HSE06 hybrid DFT gives Ba3CdPu2O9 (space group P-3m1) a computed band gap Eg of 3.03 eV.

HSE06 hybrid DFT gives HgAg₂Na₂Cl₆ (space group C2/m, monoclinic) a computed band gap Eg of 2.93 eV.

HSE06 hybrid DFT predicts that Al₃ScGe₃ (space group R3̄, rhombohedral) has a computed band gap Eg of 0.00 eV.

r2SCAN meta-GGA gives Pt₂Ta (space group Cmcm, orthorhombic) a computed band gap Eg of 0.00 eV.

r2SCAN meta-GGA gives Zn₁₁Sr₃ (space group Immm, orthorhombic) a computed band gap Eg of 0.00 eV.

r²SCAN+U predicts that TaScNi₂O₆ (space group R3, rhombohedral) has a computed band gap Eg of 3.61 eV.

r2SCAN meta-GGA gives V₂CsSbO₈ (space group P3̄, trigonal) a computed band gap Eg of 3.30 eV.

r2SCAN meta-GGA gives Rh₄NbTi₅ (space group P4/mmm, tetragonal) a computed band gap Eg of 0.00 eV.